{"compound": "Fe₁₇InO₂₄", "space_group": "Imm2, no. 44", "method": "r²SCAN+U", "saturation magnetisation μ_0M_s [T]": 0.74}
{"compound": "FePd₄Au₃", "space_group": "P4/mmm, no. 123", "method": "r2SCAN meta-GGA", "saturation magnetisation μ_0M_s [T]": 0.38, "P(EF) [%]": -14}
{"compound": "GaGe₄V₂₀S₄₀", "space_group": "I4̄, no. 82", "method": "r2SCAN meta-GGA", "saturation magnetisation μ_0M_s [T]": 0.050}
{"compound": "Ca₂MgTcO₆", "space_group": "P2₁/c, no. 14", "method": "r2SCAN meta-GGA", "saturation magnetisation μ_0M_s [T]": 0.10, "P(EF) [%]": 100}